First-principles data

TiIrSi$_{2}$ (titanium iridium silicide) (P2$_{1}$/m, #11), (010) slab, 8.0 Å thick by DFT (PBE) → density of states N(E) averaged over approximately E$_{F}$ ± 0.2 eV 0.615 states/eV per atom
AlB2-type VB$_{2}$, (11$\bar{2}$0) slab, 9.0 Å thick by MS2 → density of states N(E) averaged over approximately E$_{F}$ ± 0.2 eV 0.430 states/eV per atom
ferrite (Fe), (001) slab, 9.9 Å thick by DFT (PBEsol) → density of states N(E) averaged over approximately E$_{F}$ ± 0.2 eV 1.175 states/eV per atom, spin polarisation in the vicinity of the Fermi level -18.89 %, largest local magnetic moment (spin contribution) 2.957 μ_B
Ti (P6/mmm), (0001) surface, 6.5 Å film by DFT (PBEsol) → density of states N(E) averaged over approximately E$_{F}$ ± 0.2 eV 1.298 states/eV per atom
PtPdGeSi (Pmc2$_{1}$, #26), (010) slab, 6.2 Å thick by DFT (r2SCAN) → density of states N(E) averaged over approximately E$_{F}$ ± 0.2 eV 0.498 states/eV per atom
Cu$_{3}$Sb (copper antimonide), slab model of the (100) surface, approximately 9 Å thick by DFT (PBE) → density of states N(E) averaged over approximately E$_{F}$ ± 0.2 eV 0.262 states/eV per atom
Be (P6$_{3}$/mmc, #194), (11$\bar{2}$0) slab, 6.8 Å thick by DFT (PBEsol) → density of states N(E) averaged over approximately E$_{F}$ ± 0.2 eV 0.117 states/eV per atom
WTaSi$_{4}$ (tungsten tantalum silicide) (Cmmm, #65), (100) slab, 4.6 Å thick by DFT (PBEsol) → density of states N(E) averaged over approximately E$_{F}$ ± 0.2 eV 0.874 states/eV per atom
Ni2Cu5 (C2/m), (100) surface, 11.9 Å film by DFT (PBE) (remark: doubtful) → density of states N(E) averaged over approximately E$_{F}$ ± 0.2 eV 0.676 states/eV per atom
ε-TaN (P$\bar{6}$2m, #189), (10$\bar{1}$0) slab, 6.0 Å thick by DFT (r2SCAN) → density of states N(E) averaged over approximately E$_{F}$ ± 0.2 eV 0.372 states/eV per atom
Al (Fm$\bar{3}$m, #225), (110) slab, 5.7 Å thick by WC (remark: doubtful) → density of states N(E) averaged over approximately E$_{F}$ ± 0.2 eV 0.260 states/eV per atom
BaSr (Cmmm), (010) surface, 6.7 Å film by revPBE+D3(BJ) → density of states N(E) averaged over approximately E$_{F}$ ± 0.2 eV 1.381 states/eV per atom
ordered W$_{0.6}$Mo$_{0.4}$ (C2/m, #12) by DFT (r2SCAN) → density of states N(E) averaged over approximately E$_{F}$ ± 0.2 eV 0.454 states/eV per atom
intermetallic LaAl$_{2}$Pb$_{2}$ (P$\bar{3}$m1, #164), (10$\bar{1}$1) slab, 7.3 Å thick by DFT (LDA) → density of states N(E) averaged over approximately E$_{F}$ ± 0.2 eV 0.433 states/eV per atom
PTaC2 (P3m1), sheet, 2 layers by PBE+D3(BJ) → density of states N(E) averaged over approximately E$_{F}$ ± 0.2 eV 0.263 states/eV per atom
C40 NbSi$_{2}$ (P6$_{2}$22, #180), (0001) slab, 8.8 Å thick by DFT (LDA) → density of states N(E) averaged over approximately E$_{F}$ ± 0.2 eV 0.771 states/eV per atom
C54-TiSi$_{2}$, (100) slab, 3.6 Å thick by DFT (LDA) → density of states N(E) averaged over approximately E$_{F}$ ± 0.2 eV 0.659 states/eV per atom
InCu$_{3}$O$_{2}$ (indium copper oxide) (R$\bar{3}$m, #166), (0001) slab, 9.7 Å thick by WC → density of states N(E) averaged over approximately E$_{F}$ ± 0.2 eV 0.046 states/eV per atom
MoReS2Te2 (Cm), sheet, 1 layer by r2SCAN+rVV10 → density of states N(E) averaged over approximately E$_{F}$ ± 0.2 eV 0.417 states/eV per atom
VSe2 (P-3m1), sheet, 4 layers by DFT (LDA) (remark: not the ground state) → density of states N(E) averaged over approximately E$_{F}$ ± 0.2 eV 0.763 states/eV per atom, largest local magnetic moment (spin contribution) 0.001 μ_B
PtCoO$_{2}$ delafossite, (11$\bar{2}$0) slab, 5.7 Å thick by rev-vdW-DF2 → density of states N(E) averaged over approximately E$_{F}$ ± 0.2 eV 0.627 states/eV per atom
ordered Zr$_{0.5}$Ti$_{0.5}$Si (Pmn2$_{1}$, #31), (100) slab, 3.7 Å thick by r2SCAN+SOC → density of states N(E) averaged over approximately E$_{F}$ ± 0.2 eV 0.593 states/eV per atom
rock-salt NiH, (001) slab, 11.2 Å thick by DFT (PBEsol) (remark: doubtful) → density of states N(E) averaged over approximately E$_{F}$ ± 0.2 eV 0.490 states/eV per atom
ordered W$_{0.8}$Mo$_{0.2}$ (Fmmm, #69), (010) slab, 6.8 Å thick by DFT (PBE) → density of states N(E) averaged over approximately E$_{F}$ ± 0.2 eV 0.942 states/eV per atom
intermetallic Ru$_{2}$CoPtAl$_{4}$ (P4/mmm, #123), (110) slab, 10.5 Å thick by DFT (r2SCAN) → density of states N(E) averaged over approximately E$_{F}$ ± 0.2 eV 0.494 states/eV per atom
AgTaS$_{3}$ (silver tantalum sulfide) (Cmcm, #63) by DFT (PBEsol) → density of states N(E) averaged over approximately E$_{F}$ ± 0.2 eV 0.051 states/eV per atom
Co$_{2}$ZrSi$_{2}$ (cobalt zirconium silicide) (I4/mmm, #139), (100) slab, 3.7 Å thick by DFT (PBE) → density of states N(E) averaged over approximately E$_{F}$ ± 0.2 eV 0.888 states/eV per atom
fcc Cd, (001) slab, 13.5 Å thick by PBE+D3(BJ)+SOC (remark: doubtful) → density of states N(E) averaged over approximately E$_{F}$ ± 0.2 eV 0.392 states/eV per atom
intermetallic Pt$_{3}$Ni$_{4}$ (C2/m, #12), (100) slab, 10.7 Å thick by DFT (r2SCAN) → density of states N(E) averaged over approximately E$_{F}$ ± 0.2 eV 0.759 states/eV per atom, spin polarisation in the vicinity of the Fermi level -49.97 %, largest local magnetic moment (spin contribution) 1.023 μ_B
intermetallic Li$_{6}$AgZn (R$\bar{3}$m, #166) by DFT (PBE) → density of states N(E) averaged over approximately E$_{F}$ ± 0.2 eV 0.439 states/eV per atom
TaC, (110) film, about 9 Å thick by DFT (PBE) → density of states N(E) averaged over approximately E$_{F}$ ± 0.2 eV 0.365 states/eV per atom
B2 NiAl (Pm$\bar{3}$m, #221), (110) slab, 8.1 Å thick by AM05 → density of states N(E) averaged over approximately E$_{F}$ ± 0.2 eV 0.492 states/eV per atom